Task: estimate the r2SCAN+rVV10 result for the ligand transfer O* + NbF5 → O-NbF4* + F*, which hands F to a top Mo atom (originally bonded to 6 O) on clean α-MoO3(010) surface (1.29 nm² cell) (remark: not checked against measurements; the slab may be too thin).
Answer: pre-reaction adsorption energy, negative for a bound state -0.72 eV, E(product) − E(separated reactants) -0.10 eV and ΔE (separated reactants → product, best site) -0.19 eV

Task: estimate the r2SCAN+rVV10 result for the reaction PH3(g) → PH2* + H* (dissociative adsorption) at the two atoms of one dimer (bare Si and bare Si) on clean Si(001)-2×1 having a lone antimony atom in the subsurface position just under the site (2.36 nm² cell) (remark: not checked against measurements).
Answer: adsorption energy prior to reaction, negative for binding -1.32 eV and energy of the product relative to the separated reactants -2.22 eV

Q: What does ωB97M-V//r2SCAN+rVV10 give for the reaction Y-O-H* + Hf(NMe2)4 → Y-O-Hf(NMe2)3* + HNMe2 (next cycle's ligand exchange; following O-H* + YCp3 → O-Y(C5H5)2* + CpH and then O-Y(C5H5)2* + H2O → O-Y(C5H5)(OH)* + CpH and then O-Y(C5H5)(OH)* + H2O → O-Y(OH)2* + CpH; the grafted Y is bonded to three O and one OH of the surface) on SiO2(101) surface (α-cristobalite) bearing 4.9 OH/nm² as single silanols (1.63 nm² cell) (remark: not checked against measurements; a surface group had already gained or lost an atom, unlike in the equation; the reference surface relaxed to a lower form; the starting fragment isn't quite the equation's)?
A: The adsorption energy prior to reaction, negative for binding is -1.84 eV and the energy of the adsorbed products relative to the separated reactants, before desorption is -2.53 eV.

Q: What does HSE06-D3(BJ)//r2SCAN+rVV10 give for the reaction SiHCl3(g) → SiHCl2* + Cl* (dissociative adsorption) at the two atoms of one dimer (bare Si and bare Si) on otherwise H-terminated Si(001)-(2×1) (2.36 nm² cell) (remark: not checked against measurements)?
A: The adsorption energy prior to reaction, negative for binding is -0.52 eV and the energy of the product relative to the separated reactants is -2.64 eV.

Task: estimate the ωB97M-V//r2SCAN+rVV10 result for the ligand transfer F* + SiCl4 → Cl* + SiFCl3, which hands Cl to a top La atom (originally bonded to 9 F) on LaF3(0001) (1.33 nm² cell) (remark: not checked against measurements; other bonds change too).
Answer: pre-reaction adsorption energy, negative for a bound state -0.70 eV, ΔEr from isolated reactants to desorbed products -0.74 eV, ΔE from separated reactants to adsorbed products, prior to desorption -1.42 eV and E_des of the gaseous product 0.68 eV

Task: estimate the rev-vdW-DF2//r2SCAN+rVV10 result for the etch step (*N)2(*NH)SiH + H2O(g) → (*N)2(*NH)Si(OH) + H2(g) (H2O replacing H) on β-Si3N4(0001) (NH2: 6.0 nm⁻², NH: 6.0 nm⁻²) (1.50 nm² cell) (remark: not checked against measurements).
Answer: pre-reaction adsorption energy (negative = favorable) -0.55 eV, relative energy of the separated products (separated reactants = 0) -1.27 eV, reaction energy before product desorption (relative to isolated reactants) -1.34 eV and desorption energy of the gas-phase product 0.07 eV

Q: What does rev-vdW-DF2//r2SCAN+rVV10 give for the reaction Si2H6(g) → Si2H5* + H* (dissociative adsorption) at the two atoms of one dimer (bare Ge and bare Ge) on clean Si0.5Ge0.5(001)-(2×1) surface of a layer commensurate with the silicon lattice (−2.0% in-plane strain) (2.36 nm² cell) (remark: not checked against measurements; one random arrangement of the alloy)?
A: The adsorption energy prior to reaction, negative for binding is -0.56 eV and the energy of the product relative to the separated reactants is -1.50 eV.

Task: estimate the HSE06-D3(BJ)//r2SCAN+rVV10 result for the reaction SnCl4(g) + H* → SnCl3* + HCl(g) (exchange with a surface group; the two bonds swap partners) at a surface Ge atom on H-covered Ge(110) (1.36 nm² cell) (remark: not checked against measurements).
Answer: adsorption energy prior to reaction, negative for binding -0.50 eV, reaction energy after desorption of the gaseous product, relative to the separated reactants -0.58 eV, energy of the adsorbed products relative to the separated reactants, before desorption -0.86 eV and product desorption energy 0.28 eV

Task: estimate the rev-vdW-DF2//r2SCAN+rVV10 result for the reaction SiH3Cl(g) → SiH3* + Cl* (dissociative adsorption) at two neighbouring top atoms (bare Si and bare Si) on otherwise H-covered 4H-SiC(0001) (0.98 nm² cell) (remark: not checked against measurements; its electronic state is in doubt).
Answer: adsorption energy prior to reaction, negative for binding -0.28 eV and energy of the product relative to the separated reactants -3.19 eV

Q: What does RPBE//r2SCAN+rVV10 give for the reaction MoCl5 → MoCl4* + Cl* (dissociative adsorption) on clean Al(111) (1.10 nm² cell) (remark: not checked against measurements)?
A: The adsorption energy prior to reaction, negative for binding is -2.08 eV, the energy of the product relative to the separated reactants is -2.41 eV and the ΔE_rxn from the separated reactants to the product, at the most favourable site found is -2.68 eV.

Task: estimate the r2SCAN+rVV10 result for the reaction N-AlMeCl* + NH2 → N-AlCl(CH2)* + NH3 (hydrogen abstraction by a radical; following N-H* + AlMe2Cl → N-AlMeCl* + CH4; the grafted Al is bonded to one N and one NH2 of the surface) on AlN(10-10) passivated with one NH2 group per top-layer Al and one H atom per top-layer N (0.93 nm² cell) (remark: not checked against measurements; no other adsorption site was searched).
Answer: adsorption energy prior to reaction (negative values indicate binding) -0.23 eV

Task: estimate the r2SCAN+rVV10 result for the etch step CHF3(g) → CF2 (near the surface, with no covalent bond to it) + F (on 1 Ga) + H (on 1 N) (CHF3 breaking its C-F bond) on bare (10-10)-oriented GaN substrate (0.99 nm² cell) (remark: not checked against measurements).
Answer: pre-reaction adsorption energy (negative = favorable) -0.60 eV and E(product) − E(separated reactants) -0.17 eV